At the r2SCAN level, HfTaAl6 [P4/mmm] shows an absorption cross section per unit volume of a small sphere in water from 400 to 700 nm of 6.9 μm²/μm³ and an absorption cross section per unit volume of a small sphere in water from 700 to 1350 nm of 3.7 μm²/μm³.

According to r2SCAN, SrAg [Pnma] has an absorption cross section per unit volume of a small sphere in water from 400 to 700 nm of 42 μm²/μm³ and an absorption cross section per unit volume of a small sphere in water from 700 to 1350 nm of 6.4 μm²/μm³.

According to r2SCAN, Ti₃NbNi₁₂ [P4/mmm] has an absorption cross section per unit volume of a small sphere in water from 400 to 700 nm of 6.9 μm²/μm³ and an absorption cross section per unit volume of a small sphere in water from 700 to 1350 nm of 1.6 μm²/μm³.

At the r2SCAN level, La₅ZnGa₄ [P4/mmm] shows an absorption cross section per unit volume of a small sphere in water from 400 to 700 nm of 16 μm²/μm³ and an absorption cross section per unit volume of a small sphere in water from 700 to 1350 nm of 3.7 μm²/μm³.

At the r2SCAN level, La₃RhIr [C2/m] shows an absorption cross section per unit volume of a small sphere in water from 400 to 700 nm of 14 μm²/μm³ and an absorption cross section per unit volume of a small sphere in water from 700 to 1350 nm of 6.5 μm²/μm³.

At the r2SCAN level, LaAu3Ga2 [C2/m] shows an absorption cross section per unit volume of a small sphere in water from 400 to 700 nm of 23 μm²/μm³ and an absorption cross section per unit volume of a small sphere in water from 700 to 1350 nm of 4.9 μm²/μm³.

According to r²SCAN+rVV10, SrCaPdZn [R3m] has an absorption cross section per unit volume of a small sphere in water from 400 to 700 nm of 50 μm²/μm³ and an absorption cross section per unit volume of a small sphere in water from 700 to 1350 nm of 7.6 μm²/μm³.

At the r2SCAN level, ordered W₀.₅Mo₀.₅ [P4/nmm] shows an absorption cross section per unit volume of a small sphere in water from 400 to 700 nm of 9.4 μm²/μm³ and an absorption cross section per unit volume of a small sphere in water from 700 to 1350 nm of 5.1 μm²/μm³.

At the r2SCAN level, CaTa6Sn6 [P6/mmm] shows an absorption cross section per unit volume of a small sphere in water from 400 to 700 nm of 14 μm²/μm³ and an absorption cross section per unit volume of a small sphere in water from 700 to 1350 nm of 5.1 μm²/μm³.

At the r2SCAN level, Ni2ZnAl [Fm-3m] shows an absorption cross section per unit volume of a small sphere in water from 400 to 700 nm of 29 μm²/μm³ and an absorption cross section per unit volume of a small sphere in water from 700 to 1350 nm of 6.8 μm²/μm³.

At the r2SCAN level, Ni₃Cu [P-6m2] shows an absorption cross section per unit volume of a small sphere in water from 400 to 700 nm of 15 μm²/μm³ and an absorption cross section per unit volume of a small sphere in water from 700 to 1350 nm of 3.4 μm²/μm³.

At the r2SCAN level, La₂ScAu₃Ge₄ [P-4m2] shows an absorption cross section per unit volume of a small sphere in water from 400 to 700 nm of 13 μm²/μm³ and an absorption cross section per unit volume of a small sphere in water from 700 to 1350 nm of 5.6 μm²/μm³.

At the r2SCAN level, EuNiIn₂ [Cmcm] shows an absorption cross section per unit volume of a small sphere in water from 400 to 700 nm of 16 μm²/μm³ and an absorption cross section per unit volume of a small sphere in water from 700 to 1350 nm of 6.6 μm²/μm³.

According to r2SCAN, ScMgAg₂ [P4/mmm] has an absorption cross section per unit volume of a small sphere in water from 400 to 700 nm of 22 μm²/μm³ and an absorption cross section per unit volume of a small sphere in water from 700 to 1350 nm of 7.0 μm²/μm³.

At the r2SCAN level, Ca₃Ir₂Ga₄ [C2/m] shows an absorption cross section per unit volume of a small sphere in water from 400 to 700 nm of 20 μm²/μm³ and an absorption cross section per unit volume of a small sphere in water from 700 to 1350 nm of 7.1 μm²/μm³.

According to r2SCAN, Pd₂CuGe₄ [R-3m] has an absorption cross section per unit volume of a small sphere in water from 400 to 700 nm of 14 μm²/μm³ and an absorption cross section per unit volume of a small sphere in water from 700 to 1350 nm of 3.4 μm²/μm³.

At the r²SCAN+rVV10 level, Cm2Sb [I4/mmm] shows an absorption cross section per unit volume of a small sphere in water from 400 to 700 nm of 14 μm²/μm³ and an absorption cross section per unit volume of a small sphere in water from 700 to 1350 nm of 7.3 μm²/μm³.

At the r2SCAN level, Y₃Au₂Ga₇ [Cmmm] shows an absorption cross section per unit volume of a small sphere in water from 400 to 700 nm of 16 μm²/μm³ and an absorption cross section per unit volume of a small sphere in water from 700 to 1350 nm of 4.7 μm²/μm³.

At the r2SCAN level, ScZr₄N [C2/c] shows an absorption cross section per unit volume of a small sphere in water from 400 to 700 nm of 16 μm²/μm³ and an absorption cross section per unit volume of a small sphere in water from 700 to 1350 nm of 5.2 μm²/μm³.

According to r2SCAN, InAlSn [F-43m] has an absorption cross section per unit volume of a small sphere in water from 400 to 700 nm of 12 μm²/μm³ and an absorption cross section per unit volume of a small sphere in water from 700 to 1350 nm of 1.5 μm²/μm³.

According to r²SCAN+rVV10, InZrSe₂ [P-3m1] has an absorption cross section per unit volume of a small sphere in water from 400 to 700 nm of 16 μm²/μm³ and an absorption cross section per unit volume of a small sphere in water from 700 to 1350 nm of 11 μm²/μm³.

At the r2SCAN level, Pd6AuSn2 [C2/m] shows an absorption cross section per unit volume of a small sphere in water from 400 to 700 nm of 27 μm²/μm³ and an absorption cross section per unit volume of a small sphere in water from 700 to 1350 nm of 4.9 μm²/μm³.

According to r2SCAN, ScZr₃Mo₈ [R3m] has an absorption cross section per unit volume of a small sphere in water from 400 to 700 nm of 9.2 μm²/μm³ and an absorption cross section per unit volume of a small sphere in water from 700 to 1350 nm of 2.9 μm²/μm³.

According to r2SCAN, ZnAl₂ [Pnma] has an absorption cross section per unit volume of a small sphere in water from 400 to 700 nm of 3.8 μm²/μm³ and an absorption cross section per unit volume of a small sphere in water from 700 to 1350 nm of 1.3 μm²/μm³.

According to r2SCAN, NbVWMo₂ [P2₁/m] has an absorption cross section per unit volume of a small sphere in water from 400 to 700 nm of 11 μm²/μm³ and an absorption cross section per unit volume of a small sphere in water from 700 to 1350 nm of 3.8 μm²/μm³.

At the r2SCAN level, CaMgAgAu [F-43m] shows an absorption cross section per unit volume of a small sphere in water from 400 to 700 nm of 37 μm²/μm³ and an absorption cross section per unit volume of a small sphere in water from 700 to 1350 nm of 1.8 μm²/μm³.

At the r2SCAN level, Nb3Mo [P4/mmm] shows an absorption cross section per unit volume of a small sphere in water from 400 to 700 nm of 11 μm²/μm³ and an absorption cross section per unit volume of a small sphere in water from 700 to 1350 nm of 4.2 μm²/μm³.

According to r2SCAN, ordered Ag₃In₀.₂₅Al₀.₇₅ [P4/mmm] has an absorption cross section per unit volume of a small sphere in water from 400 to 700 nm of 23 μm²/μm³ and an absorption cross section per unit volume of a small sphere in water from 700 to 1350 nm of 2.4 μm²/μm³.

According to r2SCAN, LaGaAl3 [I4mm] has an absorption cross section per unit volume of a small sphere in water from 400 to 700 nm of 11 μm²/μm³ and an absorption cross section per unit volume of a small sphere in water from 700 to 1350 nm of 4.2 μm²/μm³.

According to r2SCAN, Sc₆Ag₅Au [Cmmm] has an absorption cross section per unit volume of a small sphere in water from 400 to 700 nm of 27 μm²/μm³ and an absorption cross section per unit volume of a small sphere in water from 700 to 1350 nm of 10 μm²/μm³.

At the r²SCAN+U level, FePdO₄ [I4₁md] shows an absorption cross section per unit volume of a small sphere in water from 400 to 700 nm of 14 μm²/μm³ and an absorption cross section per unit volume of a small sphere in water from 700 to 1350 nm of 8.6 μm²/μm³.

At the r2SCAN level, ZrTaC [C2/m] shows an absorption cross section per unit volume of a small sphere in water from 400 to 700 nm of 14 μm²/μm³ and an absorption cross section per unit volume of a small sphere in water from 700 to 1350 nm of 5.9 μm²/μm³.